Crystal	Symmetry	Theory	Debye temperature from elastic wave velocities [K]
tetragonal copper aluminium diselenide	P4₂/m	r²SCAN	148.3
orthorhombic Sr₄Al₅Sn	Amm2	r²SCAN	307.1
tetragonal Fe₃Ni	P4/mmm	MACE-MPA-0 (machine-learned potential)	430.9
ZrV2S	Cmcm	r²SCAN	552.3